tetragonal CrRh$_5$ (P4/mmm, tetragonal); PET-OMat-S (machine-learned potential); Hill shear modulus: 141.8 GPa; E$_{VRH}$: 354.9 GPa; elastic stiffness c11: 460.6 GPa; elastic stiffness c12: 88.68 GPa; elastic stiffness c13: 162.6 GPa; elastic stiffness c33: 389.5 GPa
α-CO (P213), at 1.5 GPa; rev-vdW-DF2; volume per atom: 17.0 A^3/atom
trigonal RuCoAg$_2$Al$_6$ (P3m1, trigonal), -3.6% (10$\bar{1}$0) biaxial strain, out-of-plane dimension fixed; OFR2; average DOS within approximately ±0.2 eV of the Fermi level: 0.337 states/eV per atom
tetragonal Hf$_2$ZrMoO$_8$ (P$\bar{4}$2m, tetragonal); MACE-MPA-0 (machine-learned potential) (remark: without LO-TO splitting); ω$_{max}$(Γ): 684 cm⁻¹
tetragonal Sc$_2$RuAu (P4$_2$/mmc, tetragonal); r2SCAN; volume per atom: 17.8 A^3/atom
monoclinic Mg$_2$Cd$_8$S$_6$TeSe$_3$ (Pm, monoclinic), at 4 GPa; r2SCAN; m$_h$* (harmonic average over directions): 0.522 mₑ
orthorhombic CAuClSe (Cmcm, orthorhombic), -1% isotropic strain within the (010) plane; HSE06+D3; calculated direct gap E$_g$,dir: 3.038 eV; m$_h$* (harmonic average over directions): 1.156 mₑ
tetragonal Ir$_8$Ni (I4/mmm, tetragonal), +2% (110) biaxial strain, out-of-plane dimension fixed; PBEsol; average DOS within approximately ±0.2 eV of the Fermi level: 1.165 states/eV per atom; E$_{strain}$: 26.89 meV per atom; ⟨σ$_∥$⟩ (tension positive): 14.90 GPa
trigonal Sn$_5$SSe$_5$Te$_4$ (P3m1, trigonal), -1% isotropic strain within the (0001) plane; rev-vdW-DF2; average DOS within approximately ±0.4 eV of the Fermi level: 0.393 states/eV per atom; E$_{strain}$: 1.571 meV per atom; ⟨σ$_∥$⟩ (tension positive): -0.790 GPa
InAu2Bi (P-1); PBEsol; average DOS within approximately ±0.4 eV of the Fermi level: 0.340 states/eV per atom; total-energy difference E − E(ordered Pmmn): -1.292 meV per atom
trigonal SnPt$_2$S$_3$Se$_3$ (P3m1, trigonal); PET-MAD-S 1.6+D3(BJ) (machine-learned potential); elastic stiffness c44: 18.92 GPa; Poisson's ratio ν$_H$ in the Hill approximation: 0.247
C4H6O2 (P21/c), at 1.5 GPa; rVV10; m$_h$* (harmonic average over directions): 3.579 mₑ